Calculated properties

Formula, Case, Theory, Remark, C_Q(⁶⁷Zn) [MHz], Quadrupolar asymmetry parameter η_Q
"InGaZnO4 (amorphous, low density, 5.53 g/cm³)", "Zn atom (bonded to 4 O at 1.96 to 2.06 Å), defect-free, quenched sample 2", r2SCAN meta-GGA, "such values missed their lab check; a learned potential made the glass; the sign means little, as η is near 1", -10.7, 0.97